At the EAM (force field) level, Cu2Al3 (P-3m1) ((10-10) biaxial strain, ε = -1.6%) shows a strain energy of -0.992 meV atom⁻¹ and a mean in-plane stress (negative in compression) of 1.533 GPa. At the MACE-MPA-0 (machine-learned potential) level, Rh2Co (C2/m) (-1.5% axial strain in the [010] direction) shows a strain energy of 3.559 meV atom⁻¹ and a stress along the uniaxial loading direction (positive for tension) of -5.857 GPa. At the r²SCAN level, CuIn2Bi (R3m) ((0001) biaxial strain, ε = -1.2%) (remark: doubtful) shows a strain energy of 2.068 meV atom⁻¹. According to PET-OMat-S (machine-learned potential), WPO4F (C2/c) (+1% biaxial strain in the (001) plane) has a strain energy of 1.069 meV atom⁻¹ and a mean in-plane stress (negative in compression) of 1.223 GPa. At the SevenNet-0 (machine-learned potential) level, TmMn2Ge2 (I4/mmm) ((110) biaxial strain, ε = +1.5%) shows a strain energy of 4.564 meV atom⁻¹ and a mean in-plane stress (negative in compression) of 2.882 GPa. According to PBEsol, Mo15Sn2Se19 (R-3c) ((0001) biaxial strain, ε = -2%) has a strain energy of 3.703 meV atom⁻¹ and a mean in-plane stress (negative in compression) of -1.408 GPa. According to r2SCAN+D3(BJ), ZrAs2O6F2 (P-3m1) (+2.4% strain along [0001], no Poisson relaxation) (remark: doubtful: it relaxed to a cell whose proportions differ from the given one's by over 8%) has a strain energy of -0.248 meV atom⁻¹ and a stress along the uniaxial loading direction (positive for tension) of 0.260 GPa. According to PBEsol, MnFe2Pt2Pd5 (P4mm) ((001) biaxial strain, ε = -1.6%) (remark: doubtful) has a strain energy of 6.011 meV atom⁻¹. According to CHGNet 0.3.0 (machine-learned potential), Ag2GeTe3 (Cmc21) ((100) biaxial strain, ε = -4.5%) (remark: doubtful: it relaxed to a cell whose proportions differ from the given one's by over 8%) has a strain energy of 4.156 meV atom⁻¹ and a mean in-plane stress (negative in compression) of -0.354 GPa. At the Tersoff (force field) level, SiO2 (P1) (+2% uniaxial strain along [100]) shows a strain energy of 1.691 meV atom⁻¹ and a stress along the uniaxial loading direction (positive for tension) of 1.500 GPa. According to r²SCAN, Hg3Zn3Se4Te2 (P3m1) (+3% biaxial strain parallel to (0001), zero out-of-plane strain) has a strain energy of 16.45 meV atom⁻¹ and a mean in-plane stress (negative in compression) of 3.005 GPa. According to PET-OMAD-S (machine-learned potential), chalcopyrite-type zinc germanium diphosphide (+2% axial strain in the [110] direction) has a strain energy of 3.000 meV atom⁻¹ and a stress along the uniaxial loading direction (positive for tension) of 2.404 GPa. At the Tersoff (force field) level, Ge3Si (P21/m) ((001) biaxial strain, ε = +1%) shows a strain energy of 2.368 meV atom⁻¹ and a mean in-plane stress (negative in compression) of 1.726 GPa. According to r²SCAN, AlSiSb (P3m1) (+3% biaxial strain in the (11-20) plane, other dimensions held) has a strain energy of 22.11 meV atom⁻¹ and a mean in-plane stress (negative in compression) of 4.199 GPa. At the MACE-MPA-0 (machine-learned potential) level, TcPdO4 (P21/c) ((001) biaxial strain, ε = +1.5%) shows a strain energy of 3.122 meV atom⁻¹ and a mean in-plane stress (negative in compression) of 2.834 GPa. At the r²SCAN level, La4Pt2Pd2As3P (C2) ((001) biaxial strain, ε = -2%) (remark: doubtful) shows a strain energy of 15.52 meV atom⁻¹. According to MACE-MPA-0 (machine-learned potential), Co3Cu3Sn2 (Pmmm) (-1% axial strain in the [010] direction) has a strain energy of 0.312 meV atom⁻¹ and a stress along the uniaxial loading direction (positive for tension) of -0.749 GPa. According to MACE-MPA-0 (machine-learned potential), Ca2Au2AsSb (P3m1) ((0001) biaxial strain, ε = +2%) has a strain energy of 7.585 meV atom⁻¹ and a mean in-plane stress (negative in compression) of 2.369 GPa. According to MACE-MPA-0 (machine-learned potential), PtAg3 (Pm-3m) (+1.2% shear strain between [001] and [110]) has a strain energy of 0.429 meV atom⁻¹ and a stress in shear of 0.664 GPa. At the PBEsol level, Rb2K2AgAuP2 (Pm) ((010) biaxial strain, ε = +0.75%) shows a strain energy of 0.442 meV atom⁻¹ and a mean in-plane stress (negative in compression) of 0.342 GPa. At the PET-OMat-S (machine-learned potential) level, Rh4Co5Ni (P-6m2) (+3% uniaxial strain along [11-20]) shows a strain energy of 8.777 meV atom⁻¹ and a stress along the uniaxial loading direction (positive for tension) of 7.206 GPa. At the PET-OMAD-S (machine-learned potential) level, NiPdAuZn3 (I4/mmm) ((110) biaxial strain, ε = +1.5%) shows a strain energy of 3.729 meV atom⁻¹ and a mean in-plane stress (negative in compression) of 3.034 GPa. According to MACE-MPA-0 (machine-learned potential), trinickel silicide (Pm-3m) ((110) biaxial strain, ε = +1%) has a strain energy of 2.591 meV atom⁻¹ and a mean in-plane stress (negative in compression) of 3.789 GPa. According to r²SCAN, V3Ru2 (P4/mmm) ((110) biaxial strain, ε = -1%) (remark: doubtful) has a strain energy of 3.566 meV atom⁻¹. According to PET-OMAD-S (machine-learned potential), α-divanadium pentoxide ([010]–[001] shear strain: +2.25%) has a strain energy of 0.602 meV atom⁻¹ and a stress in shear of 0.640 GPa. According to PBEsol, BaMnOsO6 (P312) ((0001) biaxial strain, ε = -3%) (remark: doubtful) has a strain energy of 21.45 meV atom⁻¹ and a mean in-plane stress (negative in compression) of -7.831 GPa. According to r2SCAN+D3(BJ), InSH (Pm) (-1% axial strain in the [001] direction) has a strain energy of 0.472 meV atom⁻¹ and a stress along the uniaxial loading direction (positive for tension) of -0.589 GPa. At the SevenNet-l3i5 (machine-learned potential) level, Ru5Pt4 (I4/mmm) (+1% axial strain in the [110] direction) shows a strain energy of 0.725 meV atom⁻¹ and a stress along the uniaxial loading direction (positive for tension) of 1.575 GPa. According to SevenNet-0 (machine-learned potential), IrSbP (P21/c) (+1.6% biaxial strain parallel to (001), zero out-of-plane strain) has a strain energy of 8.592 meV atom⁻¹ and a mean in-plane stress (negative in compression) of 4.313 GPa. According to PBEsol, Ti2RuNiBi2 (I-42d) ((001) biaxial strain, ε = +1.6%) has a strain energy of 6.421 meV atom⁻¹ and a mean in-plane stress (negative in compression) of 3.338 GPa. At the MACE-MPA-0 (machine-learned potential) level, GaAl4BP6 (Cm) (+1% axial strain in the [010] direction) shows a strain energy of 0.671 meV atom⁻¹ and a stress along the uniaxial loading direction (positive for tension) of 1.108 GPa. At the r²SCAN level, Hg3Zn4Te7 (R3m) ((0001) biaxial strain, ε = -4.5%) shows a strain energy of 36.15 meV atom⁻¹ and a mean in-plane stress (negative in compression) of -4.262 GPa.